RhCo₃N (space group #221) by TASK -> electronic DOS in a window of about ±0.4 eV centered on the Fermi energy 0.819 states/eV per atom, spin polarization around the Fermi energy -87.82 %, highest spin magnetic moment among all atomic sites 1.932 Bohr magnetons
CaYSe₂ (space group #166) by DFT (LDA) -> electronic DOS in a window of about ±0.4 eV centered on the Fermi energy 0.369 states/eV per atom
AgCu₃In (space group #2), neutral Cu(In), 30-atom cell by optPBE-vdW -> electronic DOS in a window of about ±0.4 eV centered on the Fermi energy 0.302 states/eV per atom
ScSb (space group #194), neutral Sbᵢ, 32-atom cell by r²SCAN+SOC -> electronic DOS in a window of about ±0.4 eV centered on the Fermi energy 0.280 states/eV per atom
RuIrO₄ (space group #109) by DFT-r2SCAN -> electronic DOS in a window of about ±0.4 eV centered on the Fermi energy 0.456 states/eV per atom
ScFeZn₄ (space group #216), neutral V(Sc), 24-atom cell by DFT-PBEsol -> electronic DOS in a window of about ±0.4 eV centered on the Fermi energy 0.569 states/eV per atom, spin polarization around the Fermi energy -78.04 %, net spin magnetic moment per cell 6.799 Bohr magnetons, highest spin magnetic moment among all atomic sites 2.308 Bohr magnetons
SrPdZnGe₂ (space group #119), neutral Zn(Pd), 25-atom cell by DFT-PBEsol -> electronic DOS in a window of about ±0.4 eV centered on the Fermi energy 0.311 states/eV per atom
rock-salt TaC (space group #225), Zr(Ta), 1 in 27 by DFT-r2SCAN -> electronic DOS in a window of about ±0.4 eV centered on the Fermi energy 0.298 states/eV per atom
NbS3-I (space group P-1), Pb substituting for Nb (site 1 of 2), 1 in 8 by rVV10 -> electronic DOS in a window of about ±0.4 eV centered on the Fermi energy 0.243 states/eV per atom
Hf6In5Sb (space group Cmmm), Cd substituting for In (site 2 of 3), 1 in 15 by DFT-PBEsol -> electronic DOS in a window of about ±0.4 eV centered on the Fermi energy 0.639 states/eV per atom
Fe₂NiGa (space group #216), neutral Ga(Fe) (next to 4 Fe and 4 Ni), 32-atom cell by DFT-r2SCAN -> electronic DOS in a window of about ±0.4 eV centered on the Fermi energy 0.529 states/eV per atom, spin polarization around the Fermi energy -27.93 %, net spin magnetic moment per cell 38.03 Bohr magnetons, highest spin magnetic moment among all atomic sites 2.805 Bohr magnetons
Ni3Ti-type TiPt₃, Au(Pt) (site 1 of 2), 2.78% Au by DFT-PBEsol -> electronic DOS in a window of about ±0.4 eV centered on the Fermi energy 0.575 states/eV per atom
AgCu₇ (space group #69), Zn(Ag), 1 in 4 by r²SCAN+SOC -> electronic DOS in a window of about ±0.4 eV centered on the Fermi energy 0.286 states/eV per atom
SrMg2Zn2In2 (space group R-3m) by DFT (LDA) -> electronic DOS in a window of about ±0.4 eV centered on the Fermi energy 0.321 states/eV per atom
Ba2Nb5O9 (space group P4/mmm) by mBEEF -> electronic DOS in a window of about ±0.4 eV centered on the Fermi energy 0.173 states/eV per atom
Y₂AuIn₈ (space group #65), neutral Au(Y), 33-atom cell by DFT (LDA) -> electronic DOS in a window of about ±0.4 eV centered on the Fermi energy 0.396 states/eV per atom
YScSe₂ (space group #160), neutral Hᵢ, 28-atom cell by DFT-r2SCAN -> electronic DOS in a window of about ±0.4 eV centered on the Fermi energy 0.454 states/eV per atom
B₆C (space group #166) by SCAN+rVV10 -> electronic DOS in a window of about ±0.4 eV centered on the Fermi energy 0.154 states/eV per atom
W₅AlN₆ (space group #156), neutral V(W) (site 1 of 5), 48-atom cell by HISS -> electronic DOS in a window of about ±0.4 eV centered on the Fermi energy 0.382 states/eV per atom
Y2BiTe (space group R-3m), I substituting for Te, 1 in 7 by OFR2 -> electronic DOS in a window of about ±0.4 eV centered on the Fermi energy 0.478 states/eV per atom
SrYPb₆ (space group #225), neutral Sr(Pb), 32-atom cell by DFT (LDA) -> electronic DOS in a window of about ±0.4 eV centered on the Fermi energy 0.465 states/eV per atom
Ta₆RhPt₅ (space group #71) by SOGGA -> electronic DOS in a window of about ±0.4 eV centered on the Fermi energy 0.586 states/eV per atom
BaCa3Zn4Sn4 (space group Cm) by DFT-PBEsol -> electronic DOS in a window of about ±0.4 eV centered on the Fermi energy 0.182 states/eV per atom
ordered AlAs₀.₅Sb₀.₅ (space group #8), Te(Sb) (site 2 of 3), 1 in 8 by r²SCAN+rVV10 (remark: doubtful) -> electronic DOS in a window of about ±0.4 eV centered on the Fermi energy 0.243 states/eV per atom
Sr₂PtAuAl₁₂ (space group #139) by DFT-r2SCAN -> electronic DOS in a window of about ±0.4 eV centered on the Fermi energy 0.232 states/eV per atom, E_mix (ref. SrPtAl₆ and SrAuAl₆, both P4/mmm) -7.604 meV/atom
Hf2AlSi2 (space group Immm), neutral Si vacancy, 30-atom cell by HSEsol -> electronic DOS in a window of about ±0.4 eV centered on the Fermi energy 0.286 states/eV per atom
ordered In₀.₅Ga₀.₅Sn (space group #123) by DFT (LDA) (remark: doubtful: the k-mesh, or the interpolation on it, may be too coarse) -> electronic DOS in a window of about ±0.4 eV centered on the Fermi energy 0.396 states/eV per atom
Mg₁₄NiSn (space group #187), neutral Ni(Mg) (next to 10 Mg, 1 Ni and 1 Sn), 32-atom cell by DFT (LDA) -> electronic DOS in a window of about ±0.4 eV centered on the Fermi energy 0.358 states/eV per atom
SrCa₂PdAl₃Ge₂ (space group #38) by DFT-r2SCAN -> electronic DOS in a window of about ±0.4 eV centered on the Fermi energy 0.384 states/eV per atom, modulus of rigidity (Hill average) 46.66 GPa, modulus of elasticity (Hill average) 113.2 GPa, E_mix (ref. Ca₃PdAl₃Ge₂ and Sr₃PdAl₃Ge₂, both P6̄2m) 6.598 meV/atom, Voigt-Reuss-Hill Poisson ratio ν_VRH 0.213, speed of sound (longitudinal, polycrystalline) 5.434 km s⁻¹
TiMoAl₄ (space group #74) by DFT (LDA) -> electronic DOS in a window of about ±0.4 eV centered on the Fermi energy 0.598 states/eV per atom, highest spin magnetic moment among all atomic sites 0.000 Bohr magnetons
La₃FeAl₃Si₂ (space group #157) by DFT (LDA) -> electronic DOS in a window of about ±0.4 eV centered on the Fermi energy 0.570 states/eV per atom
Mg2La3Ga9 (space group C2/m), neutral La vacancy (next to 14 Ga and 2 Mg), 28-atom cell by DFT-HSE06 -> electronic DOS in a window of about ±0.4 eV centered on the Fermi energy 0.323 states/eV per atom